Calculated properties

Ru2CoCuAl2 (space group P4/mmm), (110) surface, 8.2 Å film by DFT-HSE06 → mean density of states in a window of roughly ±0.2 eV centred on EF 0.401 states/eV per atom
tetragonal Sc-Ni-Zn compound Sc3NiZn2 (space group P4/mmm), (1 0 1) face, t_film = 12.3 Å by HISS → mean density of states in a window of roughly ±0.2 eV centred on EF 0.476 states/eV per atom
tetragonal titanium manganese antimonide TiMnSb (space group P4/nmm), (1 0 0) face, t_film = 10.2 Å by DFT-PBEsol (remark: doubtful) → mean density of states in a window of roughly ±0.2 eV centred on EF 0.725 states/eV per atom, spin polarization near EF -18.85 %, largest atomic spin magnetic moment 1.557 μB
W-Ir-Al compound WIr2Al, film with its surfaces parallel to the (110) planes, about 10 Å thick, with nickel in place of the outermost aluminum by DFT-PBEsol → mean density of states in a window of roughly ±0.2 eV centred on EF 0.759 states/eV per atom
Hf2Si, (100) film, about 10 Å thick, with Nb for the outermost Hf by vdW-DF-cx → mean density of states in a window of roughly ±0.2 eV centred on EF 0.944 states/eV per atom
tetragonal titanium silicide Ti8Si (space group I4/mmm), (1 0 0) face, t_film = 12.9 Å by N12 → mean density of states in a window of roughly ±0.2 eV centred on EF 1.319 states/eV per atom
MoPt3 (space group I4/mmm), (100) surface, 3.9 Å film by mBEEF → mean density of states in a window of roughly ±0.2 eV centred on EF 0.979 states/eV per atom
tetragonal Ni-Cu-Zn-Al compound NiCuZnAl (space group P4mm), (1 1 0) face, t_film = 4.1 Å by DFT-r2SCAN → mean density of states in a window of roughly ±0.2 eV centred on EF 0.580 states/eV per atom
tetragonal Mg-Bi compound Mg8Bi (space group I4/mmm), (1 0 0) face, t_film = 19.4 Å by MS-PBEl (remark: doubtful) → mean density of states in a window of roughly ±0.2 eV centred on EF 0.393 states/eV per atom
ZrNbTe4 (space group C2/m), sheet, 2 layers by HSE06+D3(BJ) → mean density of states in a window of roughly ±0.2 eV centred on EF 0.451 states/eV per atom
TiWP2 (space group P-3m1), (10-10) surface, 11.0 Å film by HSEsol → mean density of states in a window of roughly ±0.2 eV centred on EF 0.542 states/eV per atom
tetragonal Ni-Al compound Ni7Al (space group I4/mmm), (1 0 0) face, t_film = 8.7 Å by GAM → mean density of states in a window of roughly ±0.2 eV centred on EF 1.522 states/eV per atom, spin polarization near EF -76.61 %, largest atomic spin magnetic moment 0.737 μB
tetragonal strontium ruthenium antimonide SrRuSb2 (space group P4/nmm), (1 0 0) face, t_film = 8.7 Å by DFT-r2SCAN → mean density of states in a window of roughly ±0.2 eV centred on EF 0.861 states/eV per atom
cubic Mn-Rh-Ni-Ga compound MnRhNiGa (space group F-43m), (1 1 0) face, t_film = 6.2 Å by DFT-r2SCAN → mean density of states in a window of roughly ±0.2 eV centred on EF 0.492 states/eV per atom, spin polarization near EF -10.69 %, largest atomic spin magnetic moment 4.191 μB
tetragonal strontium palladium phosphide SrPd2P4 (space group I4/mmm) by mBEEF → mean density of states in a window of roughly ±0.2 eV centred on EF 0.153 states/eV per atom
tetragonal Ca-Co-Sn compound CaCo2Sn2 (space group I4/mmm), (1 0 1) face, t_film = 7.8 Å by DFT-r2SCAN → mean density of states in a window of roughly ±0.2 eV centred on EF 0.633 states/eV per atom
tetragonal zirconium copper silicide ZrCu2Si2 (space group I4/mmm), (1 0 0) face, t_film = 7.4 Å by DFT-r2SCAN → mean density of states in a window of roughly ±0.2 eV centred on EF 0.532 states/eV per atom
Hf-In compound HfIn2, film with its surfaces parallel to the (010) planes, about 14 Å thick, with tin in place of the outermost indium by SCAN+rVV10 → mean density of states in a window of roughly ±0.2 eV centred on EF 0.432 states/eV per atom
rhombohedral scandium indium selenide Sc2InSe (space group R-3m), (11-20) face, t_film = 5.4 Å by mBEEF → mean density of states in a window of roughly ±0.2 eV centred on EF 0.727 states/eV per atom
Ni3Si4 (space group C2/m), (010) surface, 5.4 Å film by DFT-PBEsol → mean density of states in a window of roughly ±0.2 eV centred on EF 0.412 states/eV per atom
trigonal strontium indium aluminum germanide SrInAlGe2 (space group P3m1) by PBEsol+D3 → mean density of states in a window of roughly ±0.2 eV centred on EF 0.131 states/eV per atom
Ca2Pd6Sb (space group C2/m), (110) surface, 9.7 Å film by v2-sregTM → mean density of states in a window of roughly ±0.2 eV centred on EF 0.482 states/eV per atom
indium telluride In2Te, film with its surfaces parallel to the (110) planes, about 12 Å thick, with silver in place of the outermost indium by DFT (LDA) → mean density of states in a window of roughly ±0.2 eV centred on EF 0.188 states/eV per atom
MgTi5 (space group P-6m2) by DFT-r2SCAN → mean density of states in a window of roughly ±0.2 eV centred on EF 0.870 states/eV per atom
monoclinic Co-Cu-Al compound CoCuAl (space group P21/m), (1 0 0) face, t_film = 15.4 Å by DFT (LDA) → mean density of states in a window of roughly ±0.2 eV centred on EF 0.992 states/eV per atom, spin polarization near EF -56.56 %, largest atomic spin magnetic moment 1.262 μB
hexagonal rhenium oxide ReO3 (space group P6/mmm), (10-10) face, t_film = 15.4 Å by DFT (LDA) → mean density of states in a window of roughly ±0.2 eV centred on EF 0.249 states/eV per atom
orthorhombic Au-Ag compound AuAg (space group Pmma), (0 0 1) face, t_film = 5.0 Å by DFT-r2SCAN → mean density of states in a window of roughly ±0.2 eV centred on EF 0.232 states/eV per atom
hexagonal Lu-Ir-Sn compound LuIrSn (space group P-62m), (10-10) face, t_film = 19.3 Å by DFT-PBEsol (remark: doubtful) → mean density of states in a window of roughly ±0.2 eV centred on EF 0.627 states/eV per atom
cubic Ti-W compound TiW3 (space group Fm-3m), (1 1 0) face, t_film = 8.9 Å by r²SCAN+SOC → mean density of states in a window of roughly ±0.2 eV centred on EF 0.877 states/eV per atom
SmRh2Ge2 (space group I4/mmm), (100) surface, 4.1 Å film by DFT-HSE06 → mean density of states in a window of roughly ±0.2 eV centred on EF 0.524 states/eV per atom, spin polarization near EF 20.52 %, largest atomic spin magnetic moment 5.837 μB
tetragonal manganese nickel nitride MnNiN2 (space group I-42d) by r²SCAN+rVV10 → mean density of states in a window of roughly ±0.2 eV centred on EF 0.711 states/eV per atom
Zr-Zn-Ga-Al compound Zr2Zn2GaAl, film with its surfaces parallel to the (11-20) planes, thickness t ≈ 8 Å by AM05 → mean density of states in a window of roughly ±0.2 eV centred on EF 0.609 states/eV per atom